Calculations on a Ga atom (neighbours O at 1.82, 1.90 and 1.93 Å; H at 2.03 Å; nearest metal Ga at 2.87 Å; 1.67 Å from the defect) at an O vacancy holding one H (charge 0; as H on metal; the missing O was bonded to 3 Ga; nearest metals Ga at 1.3 Å, Ga at 1.7 Å, Ga at 2.8 Å, Ga at 3.3 Å and Ga at 3.5 Å) in amorphous GaZnO_x (Ga/Zn = 5/1) with LAK on r2SCAN geometries (remark: not checked against measurements; a learned potential made the glass; the isotropic part lacks core polarization; this form is never the stable one in HSE06) yield a Ga-69 isotropic HFCC of 599 MHz, a ⁶⁹Ga principal hyperfine coupling (smallest in magnitude) of 561 MHz, an intermediate-magnitude principal value of the ⁶⁹Ga hyperfine tensor of 566 MHz and a ⁶⁹Ga hyperfine principal value (largest in magnitude) of 668 MHz.